Calculated properties

[DD-r2SCANH] Cs2SrMgBr6 (Fm-3m), La substituting for Sr, 14.3% La: computed widest gap near the Fermi level = 4.867 eV, computed gap between filled and empty levels = 2.149 eV, net spin moment of the cell = 1 μB, largest spin moment on one atom = 0.498 μB
[LDA] (11-20)-oriented CdHgO2 surface (R-3m), 3.5 Å thick film: computed smallest direct gap = 2.179 eV